First-principles data

DFT-PBEsol gives F diffusion along the (10-12)[1-210] symmetric tilt grain boundary in hcp Ru (remark: the same calculation in r2SCAN missed its lab check) a ΔE for moving the solute from its most stable bulk Ru site to the segregation site (negative = downhill) of -1.17 eV.